DFT results

Task: estimate the SG4 result for a (010) slab of Cs₂LiSb [Cmcm, no. 63] (13.1 Å film).
Answer: CBM depth below vacuum 2.17 eV

Task: estimate the rev-vdW-DF2 result for a (100) slab of CsCdInP₂ [C2/m, no. 12] (6.8 Å film).
Answer: CBM depth below vacuum 2.84 eV

Task: estimate the LDA result for a (010) slab of Pb₄O₂SBr₂ [C2/m, no. 12] (6.1 Å film).
Answer: CBM depth below vacuum 3.66 eV

Task: estimate the r2SCAN+D3(BJ)-ATM result for a (10-11) slab of AlSnO₃ [P-31m, no. 162] (10.8 Å film).
Answer: CBM depth below vacuum 5.21 eV

Q: What does HSEsol give for the (11-20) surface of LaHfSbO6 [P312] (5.4 Å film)?
A: The CBM depth below vacuum is 3.56 eV.

Q: What does HSE06 give for a (10-11) slab of Li₂SrAg₂P₂ [R-3m, no. 166] (7.4 Å film)?
A: The CBM depth below vacuum is 2.76 eV.

Q: What does N12 give for a (11-20) slab of SrCaCu₂P₂ [P-3m1, no. 164] (6.0 Å film)?
A: The CBM depth below vacuum is 3.01 eV.

Q: What does HSE06 give for a (101) slab of Tl₂PtCl₄Br₂ [I4/mmm, no. 139] (11.4 Å film)?
A: The CBM depth below vacuum is 4.70 eV.

Task: estimate the LDA result for a (001) slab of rock-salt SrPo (10.1 Å film).
Answer: CBM depth below vacuum 3.22 eV

Q: What does HSE06@PBE give for the (100) surface of tetragonal CsAuBr3 perovskite [I4/mmm] (3.8 Å film)?
A: The CBM depth below vacuum is 4.83 eV.

Task: estimate the HSE06 result for a (10-11) slab of SrMg₂As₂ [P-3m1, no. 164] (13.5 Å film).
Answer: CBM depth below vacuum 2.10 eV

Task: estimate the PBEsol result for the (110) surface of monoclinic AlNbO4 [C2/m] (3.6 Å film).
Answer: CBM depth below vacuum 3.53 eV